Formula; Symmetry; Case; Theory; Calculated energy band gap [eV]
orthorhombic Cu2CoI4; Fmm2; +2.25% (001) biaxial strain, out-of-plane dimension fixed; DFT (LDA); 0.2